MACE-MPA-0 (machine-learned potential) gives Mo2Al3 [I4/mmm] a lowest Γ-point phonon frequency excluding acoustic modes (imaginary reported as negative) of 121.9 cm⁻¹.